Computed values

Crystal  Space group  System  Theory  Remark  Result
Ti2Ge(10-10) surface  No. 189  thickness t = 6.0 Å  r²SCAN  -  work function 4.07 eV
In2Al3N5  No. 5  Zn_{Al} center (site 1 of 2), site fraction 1/9  LC-ωPBE  -  calculated occupied-unoccupied gap 5.335 eV; net μ_spin per cell 1 μ_B; largest single-site spin moment (m_max) 0.342 μ_B
Rh2Pt(101) surface  No. 139  thickness t = 10.5 Å  rev-vdW-DF2  -  average DOS within approximately ±0.2 eV of the Fermi level 1.615 states/eV per atom
Pd8AgGa2  C2/m  (110) surface, 3.8 Å film  r²SCAN  -  average DOS within approximately ±0.2 eV of the Fermi level 0.526 states/eV per atom
Hf2Ta3VC6  C2/m  (100) surface, 4.7 Å film  HSE06  -  calculated energy gap 0.00 eV
Co5Al  P-62m  neutral Co vacancy (next to 2 Al and 10 Co), 36-atom cell, Al-rich  LDA  doubtful: it includes the strain energy of another functional's geometry  ΔEf 2.14 eV
Ga5Al2As5Sb2  No. 1  Al_{As}^{0} center (site 1 of 5), supercell of 28 atoms  r²SCAN  -  avg. 1NN radial relaxation around the defect (+ outward, − inward) 0.016 angstrom; maximum displacement of a host atom from its unrelaxed position 0.111 angstrom
Ca2GdYLi4Pb4  C2/m  -  HSE06  -  magnetization M 0.59 Bohr magnetons per atom
AgPd5InSb  No. 107  -  r2SCAN+SOC  doubtful: it includes the strain energy of another functional's geometry  E_form -0.31 eV/atom
Be2HgZn3S6(100) surface  No. 5  thickness t = 5.6 Å  HSE06  -  average nearest-neighbor distance 2.152 angstrom; extent of the slab's atomic coordinates along the surface normal 4.352 angstrom; shortest nearest-neighbor distance 2.040 angstrom
Ru7Ir5  No. 156  Co_{Ru} center (site 4 of 7), 14.3% Co substitution  HSE06  -  average DOS within approximately ±0.4 eV of the Fermi level 0.662 states/eV per atom; spin polarization around the Fermi energy 2.54 %; net μ_spin per cell 2.154 μ_B; largest single-site spin moment (m_max) 2.352 μ_B
LaPtGe2(001) surface  No. 63  thickness t = 8.8 Å  rev-vdW-DF2  -  calculated energy gap 0.00 eV
Na5HCl4  No. 139  -  HISS  -  calculated energy gap 5.23 eV
Ru2GeSi  Fm-3m  Co substituting for Ru, 1 in 16  r²SCAN  -  a 5.910 angstrom; mean distance between the dopant and its 8 nearest neighbours 2.535 angstrom; volumetric strain based on volume per atom -0.627 %
ZrI2Cl  No. 38  -  rVV10  -  average DOS within approximately ±0.4 eV of the Fermi level 0.606 states/eV per atom
PbCdSn2Te4(010) surface  No. 12  thickness t = 4.4 Å  HSE06  -  VBM depth below vacuum 5.07 eV